Computed values

* wurtzite AlN with Ca on 4.17% of the cation sites and V on 2.08% of the cation sites, stress-free, one quasi-random Al45Ca2VN48 cell, single domain: DFT-PBEsol (remark: the same calculation in r2SCAN+rVV10 missed its lab check) piezoelectric constant d33 7.2 pm/V, piezoelectric constant d31 -2.9 pm/V, piezoelectric constant d15 -3.3 pm/V, piezoelectric constant d33,f of a clamped film (along c) 5.15 pm/V
* polar orthorhombic (Pca21) HfO2 with Tm on 12.5% of the cation sites and compensating vacancies on 3.12% of the O sites, stress-free, one quasi-random Hf28Tm4O62 cell, single domain, axis 1 the long one and 3 along the polarization as counted from fluorite: DFT (LDA) (remark: not checked against measurements) piezoelectric constant d33 -1.7 pm/V, piezoelectric constant d31 3.5 pm/V, piezoelectric constant d32 -3.2 pm/V, piezoelectric constant d15 5.4 pm/V, piezoelectric constant d24 10.8 pm/V, piezoelectric constant d33,f of a clamped film (along c) -1.73 pm/V